Computed values

[r2SCAN+D3(BJ)-ATM] ZrGeSeTe3 (Cmc2_1, #36), two-dimensional structure, 1 layer thick: calculated smallest direct gap = 1.204 eV
[HISS] WTiO5(010) slab (Cm, #8), t_film = 9.4 Å: calculated smallest direct gap = 3.696 eV
[GW (G0W0@PBEsol)] ordered In0.25Al0.75P (Cm, #8): calculated smallest direct gap = 2.371 eV
[HSE06 hybrid DFT] cadmium(II) selenide (P4_2/mnm, #136): calculated smallest direct gap = 1.651 eV [experiment: CdSe (hexagonal, P63mc): band gap 1.74 eV]
[r2SCAN meta-GGA] ordered InP0.5As0.5 (Pca2_1, #29) (remark: doubtful: the gap is so narrow that the bands may be crossed or inverted): calculated smallest direct gap = 0.086 eV
[sX-LDA] SnCdNa2S4 (I-4, #82): calculated smallest direct gap = 2.511 eV
[HSEsol+SOC] ordered In0.6Al0.4As0.8Sb0.2(010) slab (Imm2, #44), t_film = 8.5 Å: calculated smallest direct gap = 1.339 eV
[HISS+SOC] Bi2Ba4S(100) slab (C2/m, #12), t_film = 12.3 Å: calculated smallest direct gap = 0.367 eV
[HSE06 hybrid DFT] thallous triiodide (Pnma, #62): calculated smallest direct gap = 2.648 eV
[HISS] LiScSi2O6 (C2/c), (001) surface, 10.1 Å film: calculated smallest direct gap = 5.688 eV
[HISS+SOC] AgRaSF(100) slab (P4/nmm, #129), t_film = 6.4 Å: calculated smallest direct gap = 2.677 eV
[r2SCAN+rVV10] double perovskite TaAlCa2O6(010) slab, t_film = 8.1 Å: calculated smallest direct gap = 3.642 eV
[HSE03] gallium orthovanadate (Cmcm, #63): calculated smallest direct gap = 4.718 eV, hole mass (harmonic mean over directions) = 1.749 m_e
[HSE06 hybrid DFT] perovskite GaYO3 (Pnma, #62): calculated smallest direct gap = 5.830 eV
[GGA-PBEsol] PtTl2Cl5Br (I4mm, #107): calculated smallest direct gap = 1.410 eV
[GGA-PBEsol] Mg2BaAs2(100) slab (I4/mmm, #139), t_film = 17.2 Å: calculated smallest direct gap = 0.446 eV
[r2SCAN meta-GGA] TlAuS2 (P4/mbm, #127) (remark: doubtful: the gap is so narrow that the bands may be crossed or inverted): calculated smallest direct gap = 0.798 eV
[HSE06 hybrid DFT] Bi2BaO6(010) slab (Fddd, #70), t_film = 4.0 Å: calculated smallest direct gap = 3.018 eV [experiment: bulk Bi2BaO6 (P-31m): optical gap 2.6 eV (diffuse reflectance)]
[HSE06 hybrid DFT] CsInBr3 (R-3): calculated smallest direct gap = 1.865 eV
[HSE06 hybrid DFT] ordered CdS0.75Se0.25(110) slab (Pmn2_1, #31), t_film = 10.9 Å: calculated smallest direct gap = 2.510 eV
[r2SCAN+rVV10] GaRhSe3 (P2_1/m, #11), two-dimensional structure, 3 ML: calculated smallest direct gap = 0.976 eV
[HSE06 hybrid DFT] ordered Hg0.4Zn0.6Te(11-20) slab (R3m, #160), t_film = 6.6 Å: calculated smallest direct gap = 1.975 eV
[optB88-vdW] AuKBr3 (C2/m, #12): calculated smallest direct gap = 0.689 eV
[HISS] Cd5S2Se3 (R3m), (11-20) surface, 8.5 Å film: calculated smallest direct gap = 2.734 eV